Sr₂Mn₂O₅ in Ima2
functional: r²SCAN+U
hole mass (along a): 1.2 m_e
hole mass (along c): 3.1 m_e
hole mass (along b): 6.4 m_e

PtP₂O₆F₂ in P-3
functional: r²SCAN+rVV10
mean Bader basin volume (Pt): 11.8 Å³
mean Bader basin volume (P): 2.8 Å³
mean Bader basin volume (O): 13.9 Å³
mean Bader basin volume (F): 15.1 Å³

C₆H₅N₃O₃ in P2₁/c
functional: r²SCAN+rVV10
electron effective mass: 12.00 electron masses

Y₃As₂Se in Immm
functional: r²SCAN
states at the Fermi level per eV per atom of its element (Y 4d): 0.42
states at the Fermi level per eV per atom of its element (As 4s): 0.002
states at the Fermi level per eV per atom of its element (As 4p): 0.072
states at the Fermi level per eV per atom of its element (Se 4p): 0.055